Bi₂CuY₆ [P31m], Sn-for-Bi substitution, 1/6 substitution
functional: r²SCAN
lattice parameter a: 8.382 Å
c-axis lattice parameter: 4.197 Å
mean dopant–neighbour distance over the 9 closest atoms: 3.253 Å
change in average atomic volume: -0.335 %

Hf₃Sr₂S₈ [C2/m], P-for-S substitution (site 2 of 3), 1/16 substitution
functional: HSE06
lattice parameter a: 14.39 Å
unit cell dimension b: 7.590 Å
c-axis lattice parameter: 6.474 Å
mean dopant–neighbour distance over the 2 closest atoms: 2.573 Å
change in average atomic volume: 0.402 %

Ru5Si3 [Pbam]
functional: r²SCAN
lattice parameter a: 5.232 Å
unit cell dimension b: 9.783 Å
c-axis lattice parameter: 4.020 Å

Al₇Cu₂Hf₃ [C2/m]
functional: r²SCAN
lattice parameter a: 9.082 Å
unit cell dimension b: 5.244 Å
c-axis lattice parameter: 8.636 Å

Ga₅InPSb₅ [P3m1]
functional: r²SCAN
lattice parameter a: 4.312 Å
c-axis lattice parameter: 21.16 Å

BiAsSe [C2/m]
functional: r2SCAN+D3(BJ)
lattice parameter a: 5.797 Å
unit cell dimension b: 5.663 Å
c-axis lattice parameter: 10.09 Å
density: 7.275 g/cm³
mean distance to the closest neighbouring atom: 2.666 Å
average distance between Bi and its 5 nearest neighbours: 2.903 Å

Sn₂Ga₁₉P₁₅Sb₆ [Cm], intermediate defect pair
functional: r²SCAN
lattice parameter a: 6.894 Å
unit cell dimension b: 12.04 Å
c-axis lattice parameter: 23.42 Å
shortest Sn···Sn pair distance d_min: 3.713 Å

Na₂KCsTe₂ [P4mm]
functional: r²SCAN
lattice parameter a: 5.211 Å
c-axis lattice parameter: 8.441 Å

In2PAs [Pmc21]
functional: HSE06
lattice parameter a: 4.235 Å
unit cell dimension b: 7.339 Å
c-axis lattice parameter: 6.952 Å
density: 5.158 g/cm³
mean distance to the closest neighbouring atom: 2.577 Å
average distance between In and its 4 nearest neighbours: 2.599 Å

Ru₃Nb₂Ca [P4/mmm]
functional: r²SCAN
lattice parameter a: 3.185 Å
c-axis lattice parameter: 10.20 Å
density: 8.492 g/cm³
mean distance to the closest neighbouring atom: 2.726 Å
average distance between Nb and its 8 nearest neighbours: 2.704 Å

RuWO5 [Amm2], N substituting for O (next to 1 Ru and 2 W), under -0.75% of biaxial strain in the (100) plane (on the ordered crystal's own axes), 20% N
functional: PBEsol
lattice parameter a: 3.754 Å
unit cell dimension b: 3.880 Å
c-axis lattice parameter: 12.20 Å
mean dopant–neighbour distance over the 3 closest atoms: 1.970 Å
change in average atomic volume: 0.464 %

Al₃B₂As₅ [I4̄m2]
functional: r²SCAN
lattice parameter a: 3.728 Å
c-axis lattice parameter: 27.31 Å
density: 4.176 g/cm³
mean distance to the closest neighbouring atom: 2.291 Å
min. internuclear distance: 2.183 Å

Hf2Zr2N3 [Cm]
functional: PBEsol
lattice parameter a: 5.515 Å
unit cell dimension b: 3.184 Å
c-axis lattice parameter: 21.20 Å

kesterite copper zinc germanium sulfide, Sn-for-Ge substitution, 1/4 substitution
functional: r²SCAN
lattice parameter a: 5.335 Å
c-axis lattice parameter: 10.60 Å
mean dopant–neighbour distance over the 4 closest atoms: 2.417 Å
change in average atomic volume: 1.728 %

Cr2CoGe [F-43m]
functional: PBEsol
remark: doubtful
lattice parameter a: 5.694 Å
density: 8.476 g/cm³
mean distance to the closest neighbouring atom: 2.466 Å
average distance between Cr and its 8 nearest neighbours: 2.466 Å

Zn₃AgAu₄Sr₂ [C222], Co-for-Zn substitution (5-fold site), 1/9 substitution
functional: r²SCAN
lattice parameter a: 6.425 Å
unit cell dimension b: 6.512 Å
c-axis lattice parameter: 10.37 Å
mean dopant–neighbour distance over the 5 closest atoms: 2.569 Å
change in average atomic volume: -0.551 %